DFT results

* Ba(Hf) substitutional point defect at the 180° domain wall with (010) wall plane in FE orthorhombic Pca2_1 Hf$_{0.5}$Zr$_{0.5}$O$_2$, with the tetragonal pattern reversed and the polar layers in register, which is locally Pbca, cations ordered in planes that alternate along c, charge -2, defect at (0, 0, 0) of the non-polar parent's cell, one defect per 53 Å² of wall: r2SCAN+rVV10 min. Ba bond length (most stable DW site) 2.36 angstrom, net Bader charge of Ba at its preferred position at the wall 1.53 e, shortest bond length of Ba in the energetically favored domain 2.34 angstrom, Ba Bader charge in the more stable domain 1.53 e